Simulation summary

Calculations on chalcopyrite MgSnSb2 (temperature: 300) with DFT-r2SCAN yield a c-axis phonon thermal conductivity κ_ph at T = 300 K (Boltzmann transport equation, r²SCAN meta-GGA) of 9.99 W m⁻¹ K⁻¹.
With DFT-r2SCAN, we obtain for RaSiO3 [P-1] (temperature: 300) a c-axis phonon thermal conductivity κ_ph at T = 300 K (Boltzmann transport equation, r²SCAN meta-GGA) of 0.80 W m⁻¹ K⁻¹.
Calculations on Cs3KPdPtC4 [Cm] (temperature: 300) with DFT-r2SCAN yield a c-axis phonon thermal conductivity κ_ph at T = 300 K (Boltzmann transport equation, r²SCAN meta-GGA) of 6.69 W m⁻¹ K⁻¹.
Calculations on LiGa3SnP4 [P3m1] (temperature: 300) with r²SCAN+rVV10 yield a c-axis phonon thermal conductivity κ_ph at T = 300 K (Boltzmann transport equation, r²SCAN meta-GGA) of 4.97 W m⁻¹ K⁻¹.
With DFT-r2SCAN, we obtain for PbHfSiO5 [P-1] (temperature: 300) a c-axis phonon thermal conductivity κ_ph at T = 300 K (Boltzmann transport equation, r²SCAN meta-GGA) of 2.30 W m⁻¹ K⁻¹.
Calculations on Cs2HgSnTe4 [I-42m] (temperature: 300) with r²SCAN+rVV10 yield a c-axis phonon thermal conductivity κ_ph at T = 300 K (Boltzmann transport equation, r²SCAN meta-GGA) of 0.90 W m⁻¹ K⁻¹.
Calculations on LiTiCoSi [F-43m] (temperature: 300) with DFT-r2SCAN yield a c-axis phonon thermal conductivity κ_ph at T = 300 K (Boltzmann transport equation, r²SCAN meta-GGA) of 32.65 W m⁻¹ K⁻¹.
With DFT-r2SCAN, we obtain for PtSiS [Pca21] (temperature: 300) a c-axis phonon thermal conductivity κ_ph at T = 300 K (Boltzmann transport equation, r²SCAN meta-GGA) of 41.72 W m⁻¹ K⁻¹ and a r2SCAN gain in phonon thermal conductivity at 300 K with all elements monoisotopic of 2.8 %.
With DFT-r2SCAN, we obtain for wurtzite-derived BeSiN2 (temperature: 300) a c-axis phonon thermal conductivity κ_ph at T = 300 K (Boltzmann transport equation, r²SCAN meta-GGA) of 147.90 W m⁻¹ K⁻¹.
With r²SCAN+rVV10, we obtain for Be3PdTe4 [P-4m2] (temperature: 300) a c-axis phonon thermal conductivity κ_ph at T = 300 K (Boltzmann transport equation, r²SCAN meta-GGA) of 5.86 W m⁻¹ K⁻¹.
With r²SCAN+rVV10, we obtain for In2MoN4 [Fd-3m] (temperature: 300, grain: 20) a c-axis phonon thermal conductivity κ_ph at T = 300 K (Boltzmann transport equation, r²SCAN meta-GGA) of 17.54 W m⁻¹ K⁻¹.
Calculations on Pb2P2Se6 [R-3] (temperature: 300) with r²SCAN+rVV10 yield a c-axis phonon thermal conductivity κ_ph at T = 300 K (Boltzmann transport equation, r²SCAN meta-GGA) of 0.45 W m⁻¹ K⁻¹.
Calculations on Be2PdSe3 [P42/mmc] (temperature: 300) with DFT-r2SCAN yield a c-axis phonon thermal conductivity κ_ph at T = 300 K (Boltzmann transport equation, r²SCAN meta-GGA) of 11.68 W m⁻¹ K⁻¹.
Calculations on Lu4C3 [I-43d] (temperature: 300) with r²SCAN+rVV10 yield a c-axis phonon thermal conductivity κ_ph at T = 300 K (Boltzmann transport equation, r²SCAN meta-GGA) of 6.31 W m⁻¹ K⁻¹.
Calculations on YRhTe [F-43m] (temperature: 300) with DFT-r2SCAN yield a c-axis phonon thermal conductivity κ_ph at T = 300 K (Boltzmann transport equation, r²SCAN meta-GGA) of 7.24 W m⁻¹ K⁻¹.
Calculations on CeZr7O16 [I-4m2] (temperature: 300) with DFT-r2SCAN yield a c-axis phonon thermal conductivity κ_ph at T = 300 K (Boltzmann transport equation, r²SCAN meta-GGA) of 2.33 W m⁻¹ K⁻¹.